At the ωB97X-D3(BJ) level, gaseous GeBr2I2 (name: dibromodiiodogermane) shows a Ge-Br distance (center to ligand) of 2.272 Å, a Ge-I distance (center to ligand) of 2.459 Å, a Br-Ge-Br angle of 108 degrees, a smallest Br-Ge-I angle of 109 degrees, a largest Br-Ge-I angle of 110 degrees and a I-Ge-I angle of 111 degrees.